one added water molecule (whole or as two hydroxyls) in amorphous Ga-Zn oxide (Ga:Zn = 1:1), at a site beside a void where it rests at charge 0 as two hydroxyls, with O bonded to Zn at 2.10 Å, Zn at 2.16 Å, Ga at 2.16 Å, and O bonded to Ga at 1.88 Å, Zn at 2.17 Å, Zn at 2.44 Å | HSE06 (relaxed in HSE06) (remark: a learned potential made the glass; not checked against measurements, and a related check on crystals missed; one site in one model) | energy of the dissociated state (two OH groups) relative to the molecular state -0.38 eV
absorbed moisture (a single H2O, molecular or as two -OH groups) in InGaZnO₄ quenched to the amorphous state at 270 K/ps, at a site beside a void where it rests at charge 0 as two hydroxyls, with O bonded to Ga at 1.88 Å, In at 2.14 Å, and O bonded to Ga at 1.90 Å, In at 2.24 Å | r²SCAN (remark: a learned potential made the glass; not checked against measurements, and a related check on crystals missed; one site in one model; includes a lasting rearrangement of the glass) | energy of the dissociated state (two OH groups) relative to the molecular state -0.41 eV
one added water molecule (whole or as two hydroxyls) in amorphous In-Zn oxide (In:Zn = 1:2), at a site beside a void where it rests at charge 0 as two hydroxyls, with O bonded to Zn at 1.95 Å, In at 2.19 Å, Zn at 2.29 Å, and O bonded to Zn at 1.96 Å, Zn at 1.98 Å, Zn at 2.46 Å | HSE06 (relaxed in HSE06) (remark: a learned potential made the glass; not checked against measurements, and a related check on crystals missed; one site in one model) | energy of the dissociated state (two OH groups) relative to the molecular state -1.12 eV
single water molecule incorporated molecularly or as two hydroxyl groups in amorphous indium gallium zinc oxide (In:Ga:Zn = 2:3:1), mean over sites beside voids | DD-PBE0 (remark: a learned potential made the glass; not checked against measurements, and a related check on crystals missed) | energy of the dissociated state (two OH groups) relative to the molecular state -0.60 eV